DFT results

A missing tellurium atom in the tellurium-terminated core of the 30° Shockley partial in CdTe in F-43m (Burgers vector 1/6⟨112⟩, line direction ⟨110⟩, glide plane (111), lowest-energy core found, one defect per 18.5 Å of line) was studied in HSE06 on r2SCAN geometries (remark: the same calculation in r2SCAN missed its lab check in Si; includes the potential of a charged line, which depends on the cell), where its binding energy to the dislocation (positive if they attract, Fermi level 0.82 eV above the valence band) equals 1.71 eV and its binding energy to the dislocation (positive if they attract, Fermi level 1.46 eV above the valence band) equals 1.04 eV.